DFT results

Formula  Symmetry  System  Functional  Remark  Result
chalcopyrite AgInS2  -  Mo_Ag defect, 1-in-8 replacement  r2SCAN+rVV10  doubtful  total magnetization of the cell 0.185 μ_B; largest atomic spin magnetic moment 0.063 μ_B
PtAg3  No. 187  Ga_Pt defect, 1-in-9 replacement  DFT-HSE06  doubtful: it includes the strain energy of another functional's geometry  substitutional energy -0.65 eV
Sn3S4Se2  No. 12  freestanding sheet, layer count 2  PET-MAD-S 1.6+D3(BJ) (machine-learned potential)  -  cleaving energy 0.31 J/m²
ordered W0.25Mo0.75  No. 225  (110) face, t_film = 4.4 Å  r2SCAN+SOC  -  work function φ 4.42 eV
W5Ir4Ni  No. 123  (101) face, t_film = 10.8 Å  r2SCAN+rVV10  -  work function φ 4.58 eV
Nb3Se4  No. 176  As_Nb defect, 1-in-12 replacement  optB88-vdW  -  N(E) within ~0.4 eV of E_F 0.467 states/eV per atom
Sc6Ru5Sn  No. 12  La_Sc defect (9-fold site), 1-in-12 replacement  r2SCAN+SOC  -  N(E) within ~0.4 eV of E_F 0.424 states/eV per atom
MgSbSe2Br  No. 12  (110) face, t_film = 11.3 Å  DFT-HSE06  -  computed E_gap 2.26 eV
InSiTe3  -  freestanding sheet  DFT-r2SCAN  -  direction-averaged hole mass m_h (harmonic mean) 0.349 m₀
Sc2Ni6Si  -  slab cut parallel to the (100) plane, thickness: approx. 8 Å, indexing: ordered cell, substitution: Co for outermost Ni  HSEsol  -  N(E) within ~0.2 eV of E_F 0.321 states/eV per atom; spin polarisation of the electronic states near the Fermi level 12.99 %; largest atomic spin magnetic moment 1.883 μ_B
In2GaN3  P31m  neutral N vacancy (next to 1 Ga and 3 In), 36-atom cell  DFT-r2SCAN  doubtful  k at 193 nm 1.142
Zr3NbC4  No. 65  B_C defect (next to 2 Nb and 4 Zr), 6.25% B doping  r2SCAN+SOC  -  N(E) within ~0.4 eV of E_F 0.214 states/eV per atom